compound	space group	method	result	lab value
SiC (carborundum)	P6$_{3}$mc	DFT (r2SCAN)	ordinary refractive index 2.562; n$_{c}$ 2.603	SiC (phase not stated): refractive index = 2.691 (at 589 nm, along c); SiC (α, P63mc): refractive index = 2.654 (in the basal plane, 298 K)
ordered Ge$_{0.1875}$Si$_{0.8125}$	P1	DFT (r2SCAN)	refractive index for light polarized at θ = 76° from z and φ = 164° from x 3.498; refractive index for light polarized at θ = 39° from z and φ = 55° from x 3.499; refractive index for light polarized at θ = 55° from z and φ = −95° from x 3.499	-
ZnSiN2	I-42d	DFT (r2SCAN)	ordinary refractive index 2.216; n$_{c}$ 2.185	ZnSiN2 (Pna21): refractive index = 2.179 (film, at 676.4 nm, in the basal plane, TE min guided mode, assumed to be n_x), refractive index = 2.205 (film, at 676.4 nm, along c, TE max guided mode, assumed to be n_z)
Al$_{2}$CS	P-4m2	DFT (r2SCAN)	ordinary refractive index 2.492; n$_{c}$ 2.542	-
La$_{2}$AgCuO$_{2}$S$_{2}$	P-4m2	DFT (r2SCAN)	ordinary refractive index 2.569	-
ZnGaAlF$_{6}$	P312	DFT (r2SCAN)	ordinary refractive index 1.542; n$_{c}$ 1.549	-
ZnBeSi$_{2}$N$_{4}$	I-4	DFT (r2SCAN)	ordinary refractive index 2.151; n$_{c}$ 2.149	-
SrMg2Al2N4	Cm	DFT (r2SCAN)	n (E ∥ b) 2.162; refractive index for light polarized at θ = 31° from z and φ = 180° from x 2.208; refractive index for light polarized at θ = 59° from z and φ = 0° from x 2.226	-
Cu$_{2}$Al$_{2}$SeS$_{3}$	C2	DFT (r2SCAN)	refractive index for light polarized at θ = 87° from z and φ = 0° from x 2.485; refractive index for light polarized at θ = 3° from z and φ = 180° from x 2.512	-